Calculated properties

compound	system	functional	remark	result
diamond cubic Si	Ni in an interstitial position next to Zn on a lattice site (Niᵢ–Zn(Si)), charge -1, spin 1/2, about Cs symmetry, nucleus: Ni with 5 Si at 2.30 to 2.34 Å and 1 Zn at 2.38 Å, part of the defect and with the most spin	HSE06 hybrid DFT	not checked against measurements	nickel-61 quadrupolar coupling constant C_Q -15.6 MHz; η_Q 0.53
3C-SiC	Ni-for-Si substitution (NiSi), 3C polytype, charge 0, spin 1, about Cs symmetry, nucleus: Ni with 4 C at 1.95 to 1.96 Å, part of the defect and with the most spin	r²SCAN on HSE06 geometries	not checked against measurements	nickel-61 quadrupolar coupling constant C_Q 39.9 MHz
argutite (GeO₂)	Ni-for-Ge substitution (NiGe), charge -2, spin 1, about D2h symmetry, nucleus: Ni with 6 O at 1.99 to 2.01 Å, part of the defect and with the most spin	r²SCAN on HSE06 geometries	not checked against measurements	nickel-61 quadrupolar coupling constant C_Q -0.86 MHz